DFT results

Formula; Space group; Method; Adsorption energy of H by r2SCAN [eV]
SrPt3Cu2; P6/mmm; DFT-r2SCAN; -1.13